Calculated properties

crystal; symmetry; functional; result; measured
AuF₅Zn; P1̄; r2SCAN; "calculated density 6.08 g/cc; formation energy with respect to competing phases 11 meV/atom; E_coh 3.11 eV per atom"; -
ILuPt; R3̄m; r²SCAN+D4; "calculated density 9.72 g/cc; formation energy with respect to competing phases 196 meV/atom"; -
LiCoPO₄ (lithium cobalt phosphate); Cc; r²SCAN+U; "calculated density 3.08 g/cc; formation energy with respect to competing phases 12 meV/atom"; -
HfO₆TaY; Pc; r2SCAN; "calculated density 8.27 g/cc; E_coh 7.53 eV per atom"; -
NaOsO3; R-3; r2SCAN; "calculated density 6.93 g/cc; formation energy with respect to competing phases 26 meV/atom; E_coh 4.95 eV per atom"; -
InS₂Sc; R3̄m; r²SCAN+rVV10; "calculated density 4.17 g/cc; formation energy with respect to competing phases 46 meV/atom; E_coh 4.77 eV per atom"; -
Al₄Li₉; C2/m; PBE; "calculated density 1.31 g/cc; formation energy with respect to competing phases -3 meV/atom; E_coh 2.33 eV per atom; N(EF) 0.24 per eV per atom"; -
H₆LiNa₂Ni; Fm3̄m; r2SCAN; "calculated density 2.23 g/cc; formation energy with respect to competing phases 41 meV/atom; E_coh 2.49 eV per atom; N(EF) 0.11 per eV per atom"; -
ScAsO4; P2/c; PBE; "calculated density 4.78 g/cc; formation energy with respect to competing phases 83 meV/atom; E_coh 5.40 eV per atom"; -
BaKPb₆; Fm3̄m; r²SCAN+rVV10; "calculated density 9.27 g/cc; formation energy with respect to competing phases 59 meV/atom; E_coh 3.01 eV per atom; N(EF) 0.56 per eV per atom"; -
α-alumina; R3̄c; PBE; "calculated density 3.87 g/cc; E_coh 6.23 eV per atom"; density 4 g/cm³ (corundum, ruby), cohesive energy 6.326 eV per atom (α, 0 K, from formation enthalpies)
As₄K₆Tc; P6₃mc; r2SCAN; "calculated density 2.84 g/cc; formation energy with respect to competing phases -11 meV/atom; E_coh 2.59 eV per atom; N(EF) 0.56 per eV per atom"; -
LiSrFeF6; P-31c; r²SCAN+U; calculated density 3.62 g/cc; -
F₅RbTi; R3̄c; r²SCAN+U; "calculated density 3.27 g/cc; formation energy with respect to competing phases 54 meV/atom"; -
Na₂PoSe₃Y₂; R3m; r²SCAN+rVV10; "calculated density 5.12 g/cc; formation energy with respect to competing phases 25 meV/atom; E_coh 4.48 eV per atom"; -
As₂Ba₃S₈; C2; r2SCAN; "calculated density 3.82 g/cc; formation energy with respect to competing phases 11 meV/atom; E_coh 4.03 eV per atom"; -
AgCN (silver cyanide); R3m; r2SCAN; "calculated density 4.07 g/cc; formation energy with respect to competing phases 475 meV/atom; E_coh 4.62 eV per atom"; density 3950 kg/m³ (298 K)
BiInTe₃; P3m1; r²SCAN+rVV10; "calculated density 6.45 g/cc; formation energy with respect to competing phases 30 meV/atom; E_coh 2.85 eV per atom"; -
Cs₂F₆Pb; P6₃mc; r²SCAN+rVV10; "calculated density 5.46 g/cc; formation energy with respect to competing phases 18 meV/atom; E_coh 3.80 eV per atom"; -
Li2FeO4; I-4; PBE; "calculated density 2.49 g/cc; E_coh 4.41 eV per atom"; -
KNa2P; Fm-3m; r2SCAN; "calculated density 2.09 g/cc; formation energy with respect to competing phases 26 meV/atom; E_coh 2.01 eV per atom"; -
Rb₂TiBr₆ (rubidium hexabromotitanate(IV)); Fm3̄m; PBE; "calculated density 3.68 g/cc; formation energy with respect to competing phases -22 meV/atom; E_coh 3.18 eV per atom"; -
IrLa₂Na; Fm3̄m; r2SCAN; "calculated density 7.98 g/cc; formation energy with respect to competing phases 285 meV/atom; E_coh 4.24 eV per atom; N(EF) 0.75 per eV per atom"; -
CoLi₂O₄Tc; Cm; r²SCAN+U; "calculated density 5.24 g/cc; formation energy with respect to competing phases 19 meV/atom"; -
SrLaMn₂O₆ (half-doped LSMO); Fm3̄m; r2SCAN; "calculated density 6.30 g/cc; formation energy with respect to competing phases 5 meV/atom; E_coh 5.76 eV per atom; N(EF) 0.10 per eV per atom"; La0.5Sr0.5MnO3 (alloy, rhombohedral perovskite, R-3c): density 6.24 g/cm³ (powder XRD Rietveld)
KMoO₃; Pm3̄m; HSE06; calculated density 5.13 g/cc; -
Lu2VRe2Si4; P21/c; PBE; "calculated density 10.35 g/cc; formation energy with respect to competing phases -27 meV/atom; E_coh 5.91 eV per atom; N(EF) 0.59 per eV per atom"; -
LaO₁₂Ta₃W; Pm; r2SCAN; "calculated density 7.35 g/cc; formation energy with respect to competing phases 37 meV/atom; E_coh 7.16 eV per atom"; -
K5IO6; C2/m; r2SCAN; "calculated density 3.37 g/cc; formation energy with respect to competing phases -101 meV/atom; E_coh 3.25 eV per atom"; -
GaPO4; I-4; r2SCAN; "calculated density 3.06 g/cc; formation energy with respect to competing phases 7 meV/atom; E_coh 5.24 eV per atom"; GaPO4 (P3121): density 3570 kg/m³, or 3.57 g/cm³
Mg₂Nb₈O₁₆Ti; P2; r²SCANh; calculated density 5.99 g/cc; -
CsVO₃ (cesium metavanadate); Pbcm; r²SCAN+rVV10; "calculated density 4.13 g/cc; formation energy with respect to competing phases -22 meV/atom; E_coh 5.44 eV per atom"; -